Computed values

Li2Hg2GeTe5 (space group P1) | r²SCAN | calculated band gap Eg 1.0 eV
VSbO4 (space group Cc) | HSE | calculated band gap Eg 2.4 eV
DyCuOSe (space group P4/nmm) | r²SCAN | mean atomic volume 16 Å³/atom
Ba2Sn2TeS3 (space group Pc) | r²SCAN | ρ_calc 4.77 g/cm^3 | ΔE vs. competing phases 16 meV per atom | cohesive energy Ec 4.13 eV per atom
Ca4Pd3H9 (space group Immm) | r2SCAN+rVV10, from the Fermi surface | directionally averaged Drude plasma energy 4.22 eV
Cs2AgAlI6 (space group Fm-3m) | r2SCAN+rVV10 | net magnetic moment μ 0.0 Bohr magnetons per atom
Li3AuSn (space group R3m) | r2SCAN+rVV10 | mean atomic volume 17 Å³/atom
SnF3 (space group Fm-3m), start: r²SCAN | GW (G₀W₀@r2SCAN) | calculated band gap Eg 5.9 eV
In3AsSe3 (space group Amm2) | r2SCANh | calculated direct band gap 1.00 eV | ρ_calc 5.23 g/cm^3
RbPb2IO6 (space group R3) | r2SCAN+rVV10 (remark: without LO-TO splitting) | maximum zone-center phonon frequency (no LO-TO splitting) 671 cm-1
Cd4AsSe2Cl (space group Pmn2_1) | r²SCAN | mean atomic volume 29 Å³/atom
titanium dioxide(B) | r²SCAN | ρ_calc 3.72 g/cm^3 | ΔE vs. competing phases -149 meV per atom | cohesive energy Ec 6.78 eV per atom [experimental value: density = 3.73 g/cm³ (TiO2(B), monoclinic); TiO2 (phase not stated): cohesive energy = 458 kcal/mol, or 6.62 eV per atom (experimental atomization energy)]